DFT results

ordered Hf2Se0.5S0.5 in No. 187 by PBEsol (remark: without LO-TO splitting) → top zone-centre optical mode 316 cm⁻¹
Ba2MgInAl6 in No. 21 by rev-vdW-DF2 (remark: doubtful: it includes the strain energy of another functional's geometry) → E_f -0.29 eV/atom
WMoIrPt in No. 47 by rev-vdW-DF2 → DOS near E_F (about ±0.2 eV) 0.603 states/eV per atom, average electron speed at the Fermi level 4.896 10⁵ m/s
MoTi2SiC4 in No. 156 by TM → volume per atom 12.3 Å³ per atom